Rb2Mo(O2)4 [P21/c] was studied in r2SCAN+rVV10 (remark: or more), where its electron mass in the heaviest direction equals 50 mₑ. Within r2SCAN+rVV10, Rb2W(O2)4 [P2_1/c] (remark: or more) is found to have an electron mass in the heaviest direction of 50 mₑ. Within a calculation of effective masses (r2SCAN on HSE06's structure, without spin-orbit coupling), α-Na2UO4 (remark: or more) is found to have an electron mass in the heaviest direction of 50 mₑ. Within r2SCAN+rVV10, BaSr2Y2Cu2PtO10 [Cm] (remark: or more) is found to have an electron mass in the heaviest direction of 50 mₑ. Within r2SCAN+U+rVV10, Ba16HgMn7I48 [P-1] (remark: or more) is found to have an electron mass in the heaviest direction of 50 mₑ. Within r2SCAN+rVV10, Cs2W(O2)4 [P2_1/c] (remark: or more) is found to have an electron mass in the heaviest direction of 50 mₑ and a hole mass in the heaviest direction of 50 mₑ.